First-principles data

ZnO, V_Zn–V_O, charge +2, spin 1, about Cs symmetry, nucleus: Zn with 4 O at 1.94 to 2.01 Å, 2.01 Å from the atom with the most spin, mean of 2 alike, the higher in isotropic coupling's size of 2 such by HSE06 -> zinc-67 nuclear quadrupole coupling constant (NQCC) 16.9 MHz, asymmetry of the EFG tensor 0.37, Voronoi spin population of the atom 0.009 electrons, net s-electron spin within the atom's projector augmented-wave sphere -0.005 electrons, site-projected net spin of p character (PAW sphere) -0.005 electrons, d-orbital spin population in the atom's PAW sphere 0.019 electrons